Simulation summary

| Compound | Space group | Functional | Magnetization M [Bohr magnetons per atom] |
|---|---|---|---|
| FeIn3O6 | P-6m2 | r2SCAN+U | 0.00 |